Q: What does r2SCAN+rVV10//rev-vdW-DF2 give for the reaction Al(CH3CH(CH2)CH3)(iPr-amd)* → Al(CH3CH(CH2)CH3)* + iPr-amd* on Al-terminated NiAl(100) (iPr-amd: N,N'-diisopropylacetamidinate) (remark: this method puts whole depositions too far uphill)?
A: The reaction energy E_rxn, non-interacting separate adsorbates is -0.43 eV.

Q: What does rev-vdW-DF2//r2SCAN+rVV10 give for the etch step (*N)2(*NH)SiCl + HCl(g) → (*N)(*NH)SiCl2 + *NH (HCl breaking the Si-N back bond (to *N)) on β-phase Si3N4 (0001) surface functionalized with NH2 at 6.0 groups/nm² and NH at 6.0 groups/nm² (1.50 nm² cell) (remark: not checked against measurements)?
A: The ΔE_rxn from isolated reactants to product is 1.81 eV and the reaction energy from separated reactants to product at the most favorable site found is 0.75 eV.

Task: estimate the optB88-vdW//rev-vdW-DF2 result for HCOOH* dissociation to CHOH* and O* on the Rh(111) surface with 1.9 preadsorbed EtCp ligands per nm² (1.57 nm² cell) (remark: not checked against measurements).
Answer: reaction energy E_rxn, non-interacting separate adsorbates 0.27 eV

Q: What does RPBE//rev-vdW-DF2 give for CNH* → CN* + H* on η2-CuAl(001) (Al/Cu-terminated, axis convention b < c < a) (remark: not checked against measurements)?
A: The reaction energy E_rxn, non-interacting separate adsorbates is -0.76 eV.

Task: estimate the r2SCAN+rVV10 result for the etch step *RuF + *F → RuF2(g) (the Ru is an adatom, and takes F from the terrace) on RuAl(110) with 1.0 F per nm² on the terrace (1.00 nm² cell) (remark: not checked against measurements; r2SCAN+rVV10's magnetism here may be an artefact).
Answer: E_rxn to the adsorbed product (lowest-energy configuration found) 0.10 eV

Task: estimate the optB88-vdW//rev-vdW-DF2 result for the reaction N2O* → N2* + O* on Ru(0001) precovered with 9.8 CO per nm² (1.02 nm² cell) (remark: not checked against measurements).
Answer: reaction energy E_rxn, non-interacting separate adsorbates -2.81 eV

Task: estimate the RPBE//rev-vdW-DF2 result for CH2CH2CO* → CHCH2CO* + H* on Ir(100) (remark: not checked against measurements).
Answer: reaction energy E_rxn, non-interacting separate adsorbates -0.23 eV

Task: estimate the r2SCAN+rVV10//rev-vdW-DF2 result for dissociation of adsorbed AlClF2 into AlF2* and Cl* on Al-terminated Ni2Al3(10-11) (remark: this method puts whole depositions too far uphill).
Answer: reaction energy E_rxn, non-interacting separate adsorbates 0.29 eV